Crystal  Space group  System  Theory  Remark  Result
zinc-blende ZnS  -  substitutional nitrogen impurity at the sulfur site (NS), overall spin moment 0 μB when the defect charge is +1, 1 μB when it is 0  DD-r²SCAN  it has rearranged away from the named sites; such values missed their lab check  Eem^vert (e⁻ capture, initial q = +1) 0.32 eV; E_opt (vertical), hole photoionization to the valence band from charge +1 3.62 eV
polar orthorhombic ZrO2 (space group Pca2_1) with 3.12% of the cations replaced by Ba and 3.12% by W  -  zero stress, one Zr30BaWO64 special quasirandom structure (SQS)  DFT-LDA  not checked against measurements; uncertain, as one strain is very soft  BH 204 GPa; isotropic aggregate shear modulus, (GV + GR)/2 100 GPa
clean GaN(0001) 2x2, Ga adatom model  -  reaction Al(CH3)3(g) → Al(CH3)2* + CH3* (dissociative adsorption; Al(CH3)2 goes to the Ga rest atom and CH3 to the Ga adatom) at an adatom and the nearest rest atom (bare Ga and bare Ga), A = 1.05 nm² per surface cell  ωB97M-V//r²SCAN+rVV10  r2SCAN+rVV10 missed its lab check on barriers; a higher saddle may lie on the way; the saddle covers only a later part of the step; the saddle covers only part of the step  reverse activation energy 0.19 eV
monoclinic gallium sesquioxide  -  interstitial iron atom (Fe_i)  HSE06 hybrid DFT  a lower state may be missing; a further charge may be stable; this method missed its lab check  most positive stable charge 3 e
osmium monosilicide  Pm-3m, cubic  suspended 0.56 nm diameter [111]-oriented nanowire, longitudinal transport at 300 K, one 10-atom Os5Si5 unit per period  r2SCAN meta-GGA  not checked against measurements; partly reconstructed from the ideal cut; magnetic here, unlike the bulk, perhaps spuriously; its moments gain little, and may vanish with more k-points  ballistic conductance at E − EF = -0.2 eV 2.82 G₀; ballistic conductance at E − EF = -0.1 eV 2.30 G₀; ballistic conductance at E − EF = +0.1 eV 1.76 G₀; ballistic conductance at E − EF = +0.2 eV 2.83 G₀
zinc-blende GaAs  F-43m  S on As's site next to Si on As's site, charge 0, atom: Si with 4 Ga at 2.37 to 2.39 Å, part of the defect  r²SCAN ΔSCF  such values missed their lab check; one k-point can split like atoms by about 0.3 eV; the frozen core may make Si's shifts 10 to 20% too large  ΔEB(Si 2p) relative to Si_Ga (q = +1) -2.70 eV; initial-state term of ΔEB(Si 2p) (reference: Si on the Ga site, defect charge +1) -2.65 eV; core-hole screening contribution to the Si 2p binding-energy shift with respect to substitutional Si_Ga with charge +1 -0.05 eV
the aqueous oxidation of the Ge-Ge bond of Ge(GeH3)2(OH)-GeH3 (a cluster model of germanium) by peracetic acid  -  3 further explicit waters, etchant at 1 mol/L, one-step oxidation  LC-ωPBE-D3(BJ)/SMD//B3LYP-D4  this method missed its lab check; ωB97M-V's barriers for Ge and SiGe are far above those from measured etch rates  overall free-energy barrier ΔG‡ (25 °C, largest climb from the reactants or any earlier minimum) 140.2 kJ/mol; log₁₀(k_TST/s⁻¹) per bond (25 °C, [etchant] = 1 M) -11.8
Pca2₁ HfO2 with 6.25% Y on cation sites, compensated by vacancies on 1.56% of O sites  -  lattice-matched to the polar phase's (111) plane under +3% biaxial strain, own minimum-energy orientation, cation disorder from a single Hf30Y2O63 SQS  r2SCAN meta-GGA  not checked against measurements  shortest edge length of the pseudo-cubic unit cell 5.119 Å; length of the middle pseudocubic axis 5.129 Å; longest pseudocubic axis 5.331 Å